monoclinic arsenic triselenide, Sn_Se, 4e position, CN = 2 (As), average neighbour distance 2.41 Å; r²SCAN+rVV10; Sn local moment for q = -1 (PAW sphere): 0.03 μB